Computed values

According to hybrid DFT (HSE06), three-coordinated Si bonded to one Ge, one O and one Si near the interface of HfO$_2$/SiO$_2$ on Si$_{0.5}$Ge$_{0.5}$(001) biaxially strained to Si (0.4 Å into the Si0.5Ge0.5 from interface 4, the lower (001) face of Si0.5Ge0.5 against SiO2, total charge 0, reaction: among the atoms of Si• + HF, a step that breaks Hf-F and forms Si-F) (remark: one path at one site in one model; the products have a lower arrangement; not checked against measurements) has an energy of the final state relative to the neutral dangling bond alone and HF in the gas of -0.99 eV.

At the hybrid DFT (HSE06) level, a Si dangling bond (backed by two Si and one Ge, a centre of the Pb family) near the interface of SiO2 on Si0.5Ge0.5(001) strained to Si (0.9 Å into the Si0.5Ge0.5 from interface 1, total charge 0, reaction: Si• + HF → Si-F + H) (remark: one path at one site in one model; the released atom ends up bonded, not free; an end point may not be fully relaxed; the path dips below its end; not checked against measurements) shows an energy of the final state relative to the neutral dangling bond alone and HF in the gas of -0.09 eV.